First-principles data

Crystal  Space group  Method  Result
NbMnO3  P-1, no. 2  r2SCAN+U shifted to the HSE06 gap  n(0) 2.46; optical dielectric constant 6.04; n at 589 nm 2.77; double refraction at long wavelengths 0.459; birefringence at 589 nm 0.676; direct absorption onset at α = 1 μm⁻¹ 1.84 eV
PdCa2Na3O6  C2/m, no. 12  r2SCAN meta-GGA  formation energy -1.85 eV atom⁻¹
ordered Sr0.5Ca1.5Pt  Pmc2_1, no. 26  r2SCAN meta-GGA  second-order elastic constant C44 15.1 GPa; second-order elastic constant C55 27.3 GPa; second-order elastic constant C66 21.1 GPa
Sn3Zn2O8  C2/m, no. 12  r2SCAN meta-GGA  number of 2p electrons per oxygen atom in filled states 5.1; normalized first moment of the occupied O 2p projected density of states about the VBM -2.49 eV